First-principles data

With r2SCAN+D3(BJ), we obtain for a freestanding sheet of monoclinic ZrSnSe<sub>4</sub> (space group P2/c, #13) (2 layers) an electron affinity (EA) of 5.6 eV.
Calculations on a trigonal CdHgSSe(11-20) slab (space group P3m1, #156) (6.3 Å film) with DFT (r2SCAN) yield a surface energy per unit area of 0.3 J m⁻².
With DFT (r2SCAN), we obtain for a tetragonal MoCo<sub>8</sub>(001) slab (space group I4/mmm, #139) (5.2 Å film) (remark: doubtful) a calculated bandgap of 0.0 eV.
With DFT (r2SCAN), we obtain for monoclinic LiAg<sub>3</sub>Ru<sub>2</sub>O<sub>6</sub> (space group C2/m, #12) a net magnetic moment μ of 0.3 μB/atom.
Calculations on V substituting for Au in β-Ti3Au (space group Pm-3n) (1 in 8) with hybrid DFT (HSE06) yield an energy of substitution of 2.4 eV.
Calculations on a sheet of NbSn2S6 (space group P-31m) (2 layers) with DFT (r2SCAN) (remark: doubtful: the cells may differ in a second way, such as a distortion that only some of them made, so their differences needn't come from the stated change) yield a vacuum work function of 6.0 eV.
Calculations on a freestanding sheet of rhombohedral TiCl<sub>2</sub> (space group R3m, #160) (4 layers) with rVV10 yield a directionally averaged hole effective mass (harmonic mean) of 0.665 m0.
With r2SCAN+SOC, we obtain for an α-VIr(100) slab (11.5 Å film) a D(E) averaged from about 0.2 eV below to about 0.2 eV above E<sub>F</sub> of 0.957 states/eV per atom.
With hybrid DFT (HSE06), we obtain for a neutral Mo-site vacancy (VMo) (14-fold site) in monoclinic Zr<sub>2</sub>Mo<sub>3</sub>Si<sub>4</sub> (space group P2<sub>1</sub>/c, #14) (36-atom cell) a D(E) averaged from about 0.4 eV below to about 0.4 eV above E<sub>F</sub> of 0.408 states/eV per atom.
With hybrid DFT (HSE06), we obtain for an orthorhombic In<sub>3</sub>Ga<sub>2</sub>PSb<sub>4</sub>(100) slab (space group Imm2, #44) (8.8 Å film) a calculated bandgap of 1.1 eV.
With MGGAC, we obtain for a tetragonal ZrIrPtZn(100) slab (space group I-4m2, #119) (4.1 Å film) a D(E) averaged from about 0.2 eV below to about 0.2 eV above E<sub>F</sub> of 0.514 states/eV per atom.
With hybrid DFT (HSE06), we obtain for trigonal ZrCoZn (space group P31m, #157) a D(E) averaged from about 0.4 eV below to about 0.4 eV above E<sub>F</sub> of 0.550 states/eV per atom.
With BEEF-vdW, we obtain for a monoclinic RhTaO<sub>4</sub>(001) slab (space group P2/c, #13) (7.7 Å film) (remark: doubtful: the gap is so narrow that the bands may be crossed or inverted) a calculated minimum direct energy gap of 0.520 eV.
Calculations on orthorhombic BeSiP<sub>2</sub> (space group Pmn2<sub>1</sub>, #31) with SOGGA11 yield an atomic volume of 17 A^3/atom.
With DFT-PBEsol, we obtain for a neutral N interstitial (N<sub>i</sub>) in tetragonal TiMoAl<sub>6</sub> (space group P4/mmm, #123) (32-atom cell) a D(E) averaged from about 0.4 eV below to about 0.4 eV above E<sub>F</sub> of 0.376 states/eV per atom.
With hybrid DFT (HSE06), we obtain for a rhombohedral Ca<sub>4</sub>Au<sub>2</sub>Ge(10-11) slab (space group R-3m, #166) (12.9 Å film) a calculated bandgap of 0.0 eV.
With hybrid DFT (HSE06), we obtain for a monoclinic NiCu<sub>5</sub>Al<sub>4</sub>(010) slab (space group Cm, #8) (4.1 Å film) a vacuum work function of 4.6 eV.
Calculations on the (100) surface of MgCd2S2Se (space group Imm2) (6.2 Å film) with PBEsol+D3 (remark: doubtful: it includes the strain energy of another functional's geometry) yield a surface energy per unit area of 0.7 J m⁻².
With DFT (r2SCAN), we obtain for a cubic Cs<sub>2</sub>NaCrF<sub>6</sub>(110) slab (space group Fm-3m, #225) (6.1 Å film) a valence band maximum below the vacuum level of 5.0 eV.
Calculations on a trigonal Ba<sub>2</sub>NH(11-20) slab (space group P-3m1, #164) (5.8 Å film) with MS1 yield a surface energy per unit area of 0.6 J m⁻².
Calculations on a tetragonal ScHfAg<sub>4</sub>(110) slab (space group P4/mmm, #123) (9.9 Å film) with DFT (r2SCAN) yield a surface energy per unit area of 1.3 J m⁻².
Calculations on the (100) surface of RuIn3 (space group Pnma) (3.6 Å film) with DFT-PBEsol (remark: doubtful) yield a D(E) averaged from about 0.2 eV below to about 0.2 eV above E<sub>F</sub> of 0.453 states/eV per atom.
With rVV10, we obtain for a freestanding sheet of orthorhombic CoTeI (space group Pmmn, #59) (1 layer) a D(E) averaged from about 0.2 eV below to about 0.2 eV above E<sub>F</sub> of 0.479 states/eV per atom.
Calculations on rhombohedral La<sub>2</sub>GaTe (space group R-3m, #166) with MACE-MPA-0 (machine-learned potential) (remark: without LO-TO splitting) yield a maximum zone-center phonon frequency (no LO-TO splitting) of 122 1/cm.
With r2SCAN+D4, we obtain for Sr8Bi3SbO2 (space group Amm2) (remark: doubtful: it includes the strain energy of another functional's geometry) a mixing enthalpy with respect to I4/mmm Sr<sub>4</sub>Bi<sub>2</sub>O and I4/mmm Sr<sub>4</sub>Sb<sub>2</sub>O of -0.984 meV per atom.
With PET-OMAD-S (machine-learned potential), we obtain for Pb substituting for Sn (PbSn) in trigonal TaSn<sub>2</sub>S<sub>4</sub>Se<sub>2</sub> (space group P-3m1, #164) (1 in 8) (remark: doubtful: it includes the strain energy of another functional's geometry) an energy of substitution of 1.3 eV.
Calculations on Ta2Ti3WRu6 (space group Immm) with r2SCAN+rVV10+SOC (remark: doubtful: it includes the strain energy of another functional's geometry) yield a formation enthalpy of -0.5 eV/atom.
With DFT-PBEsol, we obtain for the (10-10) surface of EuCdSn (space group P63mc) (4.2 Å film) a vacuum work function of 3.8 eV.
Calculations on Os substituting for Ru (OsRu) (site 2 of 2) in rhombohedral Mg<sub>3</sub>RuO<sub>6</sub> (space group R-3, #148) (1 in 4) with r2SCAN+rVV10 yield a D(E) averaged from about 0.4 eV below to about 0.4 eV above E<sub>F</sub> of 0.205 states/eV per atom, a spin polarization ratio near the Fermi energy of 91.16 %, a net μ<sub>spin</sub> per cell of 8 μB and a largest local spin magnetic moment μ<sub>spin</sub> of 1.663 μB.
With HSEsol+SOC, we obtain for the (001) surface of Au3Ag4In2 (space group C2/m) (8.2 Å film) (remark: doubtful) a D(E) averaged from about 0.2 eV below to about 0.2 eV above E<sub>F</sub> of 0.284 states/eV per atom.
Calculations on the (010) surface of Nb3MoCN2 (space group Immm) (10.9 Å film) with DFT (r2SCAN) yield a D(E) averaged from about 0.2 eV below to about 0.2 eV above E<sub>F</sub> of 0.417 states/eV per atom.
With optB88-vdW, we obtain for Pb substituting for As (PbAs) in tetragonal TaAs (space group I4<sub>1</sub>md, #109) (1 in 18) (remark: doubtful: it includes the strain energy of another functional's geometry) an energy of substitution of 3.2 eV.